Computed values

CuPt-ordered InGaAs2 in R3m was studied in HSE06, where its lattice constant a equals 4.164 angstrom, its lattice constant c equals 20.49 angstrom, its density equals 5.414 g/cm^3, its ⟨dNN⟩ equals 2.506 angstrom and its avg. distance from In to its 4 NNs equals 2.604 angstrom.

TaMoIr4Co2 in C2, no. 5 (2/2 SL) was studied in PBEsol, where its E_f equals -0.4 eV atom⁻¹.